Formula; Symmetry; Method; Result
HfTiRuFe; P4mm; PET-OMat-S (machine-learned potential); "second-order elastic constant C44 68.18 GPa; ν (Hill average) 0.294; vL (polycrystal) 5.288 km/s; transverse sound velocity vt of the polycrystalline aggregate 2.854 km/s; θD from elastic constants 383.9 K"
MgZrPdCd; F-43m; DFT-PBEsol; "second-order elastic constant C44 56.14 GPa; ν (Hill average) 0.353; vL (polycrystal) 4.552 km/s; transverse sound velocity vt of the polycrystalline aggregate 2.172 km/s; θD from elastic constants 275.4 K"
SrLa2NbO6; R-3; SevenNet-l3i5 (machine-learned potential); "second-order elastic constant C44 27.40 GPa; ν (Hill average) 0.314; vL (polycrystal) 4.605 km/s; transverse sound velocity vt of the polycrystalline aggregate 2.396 km/s; θD from elastic constants 317.0 K"
HfZr3Sb2As2; P3m1; DFT-r2SCAN; "second-order elastic constant C44 107.9 GPa; ν (Hill average) 0.262; vL (polycrystal) 5.048 km/s; transverse sound velocity vt of the polycrystalline aggregate 2.866 km/s; θD from elastic constants 337.4 K"
Al2PAs; P4/mmm; GFN1-xTB (tight binding); "second-order elastic constant C44 23.72 GPa; ν (Hill average) 0.315; vL (polycrystal) 5.925 km/s; transverse sound velocity vt of the polycrystalline aggregate 3.077 km/s; θD from elastic constants 400.8 K"
CsHI2; I4/mcm; SevenNet-0 (machine-learned potential); "second-order elastic constant C44 5.49 GPa; ν (Hill average) 0.235; vL (polycrystal) 2.052 km/s; transverse sound velocity vt of the polycrystalline aggregate 1.207 km/s; θD from elastic constants 111.3 K"
Sr4Sn3O10; I4/mmm; MACE-MPA-0 (machine-learned potential); "second-order elastic constant C44 67.35 GPa; ν (Hill average) 0.259; vL (polycrystal) 6.258 km/s; transverse sound velocity vt of the polycrystalline aggregate 3.571 km/s; θD from elastic constants 485.0 K"
Y5BSe4; I4/m; MACE-MPA-0 (machine-learned potential); "second-order elastic constant C44 35.78 GPa; ν (Hill average) 0.241; vL (polycrystal) 4.926 km/s; transverse sound velocity vt of the polycrystalline aggregate 2.877 km/s; θD from elastic constants 332.5 K"
TaPt6Pb; P4/mmm; PET-MAD-S 1.6 (machine-learned potential); "second-order elastic constant C44 52.25 GPa; ν (Hill average) 0.343; vL (polycrystal) 3.648 km/s; transverse sound velocity vt of the polycrystalline aggregate 1.785 km/s; θD from elastic constants 234.2 K"
In6NP4As; P3m1; GFN1-xTB (tight binding); "second-order elastic constant C44 14.31 GPa; ν (Hill average) 0.353; Vickers hardness HV from an empirical formula 3.126 GPa; vL (polycrystal) 4.293 km/s; transverse sound velocity vt of the polycrystalline aggregate 2.047 km/s; θD from elastic constants 233.6 K"
Ga2TeSe; P-3m1; PET-OMAD-S+D3(BJ) (machine-learned potential); "second-order elastic constant C44 14.41 GPa; ν (Hill average) 0.249"
Hf5Ga2Ge3; R-3m; MACE-MPA-0 (machine-learned potential); "second-order elastic constant C44 82.02 GPa; ν (Hill average) 0.348; vL (polycrystal) 3.630 km/s; transverse sound velocity vt of the polycrystalline aggregate 1.752 km/s; θD from elastic constants 214.6 K"